Computed values

r2SCAN meta-GGA gives YScO3 [Pnma] (+1.5% uniaxial strain along [100]) a median energy of the optical transitions of 8.811 eV, an energy relative to the unstrained cell of 2.186 meV/atom and a uniaxial stress, positive in tension of 3.971 GPa.

DFT-LDA gives trigonal CsMnVF6 [P-31m] a density of states within about 0.4 eV of the Fermi level of 0.517 states/eV per atom, a spin polarisation near the Fermi level of 100 % and a largest spin moment on one atom of 4.210 μB.

MACE-MPA-0 (machine-learned potential) predicts that trigonal CdZn7S6Se2 [P3m1] (remark: without LO-TO splitting) has a top optical phonon of 319 cm-1.

SevenNet-l3i5 (machine-learned potential) predicts that cubic Ag4InBi [F-43m] has a volume of 21.4 Å³/atom.

r2SCAN meta-GGA gives cubic ScHfIrCo [F-43m] (biaxially strained by +2% in the (110) plane, cell otherwise fixed) a net moment of 0.26 μB/atom.

HSE06 hybrid DFT predicts that orthorhombic LaTaO4 (+2.25% shear deformation between [001] and [100]) has a calculated smallest direct gap of 5.090 eV, an energy relative to the unstrained cell of 2.271 meV/atom and a shear stress of 2.361 GPa.

r2SCAN+D3(BJ) gives triclinic C4H5BrClN3 [P-1] (at a pressure of 1.5 GPa) a lowest optical phonon at the zone centre (negative if imaginary) of 57.93 cm⁻¹.

DFT-LDA gives rhombohedral Fe2Co2Al [R-3m] a volume of 10.7 Å³/atom.